Calculated properties

Task: estimate the transition-state theory on rev-vdW-DF2//r²SCAN+rVV10 result for the reaction Ru(EtCp)2 → C14H17Ru* + H* (by C-H scission, on the surface's metal atoms; Ru(EtCp)2 = bis(ethylcyclopentadienyl)ruthenium) at a full inhibitor layer of benzaldehyde (bound by benzaldehyde → benzaldehyde*; 2.2 per nm²) on pristine TiN(100) (in-plane cell area 1.78 nm², pressure of the gas 10 Pa) (remark: not checked against measurements; from a constrained structure, not a true saddle; its electronic state is in doubt; other bonds change too; with estimated vibrations).
Answer: log10(k_rev/s⁻¹) at 250 °C 11.6

Q: What does transition-state theory on ωB97M-V//r²SCAN+rVV10 give for GeCl4 adsorbed on amorphous HfO2 film surface with an areal OH density of 6.7/nm² (in-plane cell area 1.19 nm², pressure of the gas 10 Pa) (remark: not checked against measurements; one patch of a glass that a learned potential made)?
A: The common logarithm of the fraction of sites occupied by the intact molecule at equilibrium at 250 °C, disregarding reactions is -2.2.

Task: estimate the transition-state theory on rev-vdW-DF2//r²SCAN+rVV10 result for the reaction Mo(CO)2(NO)* + H2 → Mo(CO)(NO)(H2)* + CO on methylated amorphous SiO2 (a model of SiOCH), with 2.8 Si-CH3 and 1.4 OH per nm², carrying the product of O-H* + Mo(MeCp)(CO)2(NO) → O-Mo(CO)2(NO)* + MeCpH (in-plane cell area 1.45 nm², pressure of the gas 10 Pa) (remark: not checked against measurements; a lower path may exist; one patch of a glass that a learned potential made; the slab may have a lower form).
Answer: Arrhenius activation energy of the reaction from the adsorbed state at 250 °C 1.88 eV, log10 k_fwd (k_fwd in s⁻¹, adsorbed reactant) at 250 °C -5.1, log10(k_rev/s⁻¹) at 250 °C 5.8 and log10 of the reaction probability at 250 °C -20.4

Task: estimate the transition-state theory on r²SCAN+rVV10 result for the reaction C3H7O* + H2O → iPrOH + OH* at a full inhibitor layer of isopropanol (bound by iPrOH → C3H7O* + ½ H2; 4.0 per nm²) on bare W(110) surface (in-plane cell area 1.48 nm², pressure of the gas 10 Pa) (remark: this method missed its lab check on layers' densities and losses; the top comes before the co-reactant splits).
Answer: log10(k_rev/s⁻¹) at 250 °C 11.3 and log10 of the reaction probability at 250 °C -5.1